Calculated properties

formula & space group & theory & d$_{max}$ from Ge to its first coordination shell [Å] \\
\hline
Ag$_{2}$GeTe$_{2}$S & Cmc2$_{1}$, #36 & DFT (r2SCAN) & 2.548 \\
Bi$_{2}$GeO$_{5}$ & Cmc2$_{1}$, #36 & DFT (r2SCAN) & 1.796 \\